First-principles data

Within PBEsol on HSE06 geometries, the Co(Al) defect in wurtzite AlN (charge 0, spin 2, about Cs symmetry, nucleus: Al with 4 N at 1.88 to 1.90 Å, 3.13 Å from the atom with the most spin, mean of 2 alike) (remark: not a gapped ground state in this method) is found to have an aluminum-27 nuclear quadrupole coupling eQV_zz/h of 1.38 MHz and a Voronoi spin population of the atom of 0.013 electrons.